| Compound | Space group | Theory | Polarization anisotropy of the absorption onset [eV] | High-frequency dielectric constant ε_∞ in the independent-particle approximation | Linear absorption coefficient at a wavelength of 589 nm [per μm] | Theoretical maximum solar cell efficiency for a film 30 nm thick [%] |
|---|---|---|---|---|---|---|
| Rh7Cr12AlO48 | R3 | r²SCAN+U with independent particles and r²SCAN+U's gap | 0.01 | 8.72 | 31.96 | 20.3 |